Calculated properties

At the PBEsol on HSE06 geometries level, Si on Hf's site next to interstitial Cu in monoclinic HfO2 (P21/c) (charge +2, spin 1/2, about C1 symmetry, nucleus: Cu with 5 O at 1.91 to 2.24 Å, 1 Si at 2.52 Å and 1 Hf at 2.74 Å, part of the defect and with the most spin) (remark: not checked against measurements) shows a CQ(⁶³Cu) of 37.6 MHz.